DFT results

Formula; Space group; Theory; Result
C1 Ge3 Tb5; P6₃/mcm; r2SCAN; "N_5d(E_F) of Tb in states/(eV·Tb atom) 0.73; N_4s(E_F) of Ge in states/(eV·Ge atom) 0.007; N_4p(E_F) of Ge in states/(eV·Ge atom) 0.71; N_2p(E_F) of C in states/(eV·C atom) 0.82"
Si3CCl8; P-1; r²SCAN+rVV10; "mean atoms-in-molecules (AIM) charge on Si 2.94 e; mean atoms-in-molecules (AIM) charge on C -2.77 e; mean atoms-in-molecules (AIM) charge on Cl -0.76 e"
Mg1 O12 Si4 Ti2; P1; r²SCAN+U; b-axis electron effective mass 12 m_0
Nb2 O9 Ra3 Zn1; P3̄m1; r²SCAN shifted to the HSE06 gap; "n(E ⊥ c) at 589 nm 2.21; refractive index along the c axis at 589 nm 2.19"
P1 Sc4 Se3; I4/mmm; r2SCAN; "nearest-neighbour bond length d(Sc–P) 2.53 angstrom; nearest-neighbour bond length d(Sc–Se) 2.71 angstrom"
F6 Mn1 V1; P1̄; r²SCAN+U shifted to the HSE06 gap; "index of refraction at 43° to the b-axis for a wavelength of 589 nm 1.87; index of refraction at 589 nm along a principal axis tilted 30° from a 2.12; refractive index n for 589 nm light polarised at 42° to the c axis 2.16"
Co1 Na3 O8 Tl3; R3̄m; r²SCAN with spin–orbit coupling; "anisotropy constant K -0.061 MJ/m³; magnetocrystalline anisotropy (MCA) -0.077 meV per magnetic atom; spin magnetization 0.06 T"
As4 Ge2 Sn1; P4̄2m; r²SCAN+rVV10 shifted to the HSE06 gap; "n(E ⊥ c) at 589 nm 4.79; refractive index along the c axis at 589 nm 4.84"
Hf1 Mo3; Immm; r2SCAN; "C11 379 GPa; C12 133 GPa; C13 129 GPa; C22 325 GPa; C23 193 GPa; C33 319 GPa"
Cr2GeVTe6; R3; r²SCAN+rVV10; V/N 26.0 Å3/atom
P11 Rb3; Pbcn; HSE06; "computed smallest direct band-gap energy E_g,dir 2.62 eV; computed band-gap energy (incl. SOC) 2.61 eV"
As4 Ni2 Pd2 Ti1 Zr2; Pm; r2SCAN; "C44 72.3 GPa; C55 56.3 GPa; C66 72.1 GPa; C15 7.2 GPa; C25 -0.8 GPa; C35 4.7 GPa"